H2CrO2 [Cmc21], sheet, 1 layer by rVV10 (remark: not the ground state) -> electron affinity χ 2.62 eV
orthorhombic Al₄GaAs₅ [Imm2], (100) surface plane, 4.0 Å slab by HSE06@PBE -> electron affinity χ 3.44 eV
SnSi5 [P3m1], (11-20) surface, 7.9 Å film, hydrogen-capped by HSEsol -> electron affinity χ 3.38 eV
GeO₂, (001)-oriented film, slab thickness of about 7 Å by HSE06@PBE -> electron affinity χ 6.18 eV
rhombohedral LuOF [R3̄m], (0001) surface plane, 18.6 Å slab by HSE06@PBE -> electron affinity χ 1.67 eV
zinc-blende SnC, (110) surface plane, 5.3 Å layer with hydrogen surface passivation by PBE+D3 -> electron affinity χ 2.35 eV
rhombohedral Pb₅S₂Se₂Te [R3̄m], (112̄0) surface plane, 4.3 Å slab by PBEsol -> electron affinity χ 3.29 eV
α-quartz SiO₂, (101̄0) surface plane, 7.2 Å slab by HSE06@PBE -> electron affinity χ 4.92 eV; vs expt.: SiO2 (amorphous): electron affinity = 0.9 eV (298 K)